DFT results

Q: What does HSE06 give for CuInS2 (Aem2) (remark: doubtful: it includes the strain energy of another functional's geometry)?
A: The energy relative to the I-42d ordering is 39.46 meV/atom.

Q: What does HSE06 give for AgGaSe2 (Pmn21) (remark: doubtful: it includes the strain energy of another functional's geometry)?
A: The energy relative to the I-42d ordering is 93.97 meV/atom.

Q: What does PBEsol give for ZnSnAs2 (Amm2)?
A: The energy relative to the I-42d ordering is 40.24 meV/atom.

Q: What does PET-OMat-S (machine-learned potential) give for MgGeP2 (Amm2)?
A: The energy relative to the I-42d ordering is 107.4 meV/atom.

Task: estimate the LAK result for Hf2RuPdP2 (Ama2) (remark: doubtful: it includes the strain energy of another functional's geometry).
Answer: energy relative to the I-42d ordering 5.196 meV/atom

Task: estimate the PBEsol result for CuAlTe2 (Pmm2).
Answer: energy relative to the I-42d ordering 6.673 meV/atom

Task: estimate the HSE06 result for ZnGeAs2 (Pmm2) (remark: doubtful: it includes the strain energy of another functional's geometry).
Answer: energy relative to the I-42d ordering 30.74 meV/atom

Q: What does r2SCAN give for Ga2GeTe (Fdd2) (atomic ordering with I-4 symmetry)?
A: The energy relative to the I-42d ordering is 0.000 meV/atom.

Q: What does PET-OMat-S (machine-learned potential) give for CdZnTe2 (Pmn21)?
A: The energy relative to the I-42d ordering is 4.285 meV/atom.

Task: estimate the r2SCAN result for Ti2Pd2GaSb (Pmn21).
Answer: energy relative to the I-42d ordering 4.101 meV/atom

Task: estimate the r2SCAN result for AgAlTe2 (Pmn21).
Answer: energy relative to the I-42d ordering 82.45 meV/atom

Q: What does sX-LDA give for ZnGeP2 (Pmn21) (remark: doubtful: it includes the strain energy of another functional's geometry)?
A: The energy relative to the I-42d ordering is 72.78 meV/atom.

Q: What does r2SCAN give for AgInTe2 (P-4m2)?
A: The energy relative to the I-42d ordering is 9.722 meV/atom.

Q: What does r2SCAN give for AgInSe2 (Amm2)?
A: The energy relative to the I-42d ordering is 84.92 meV/atom.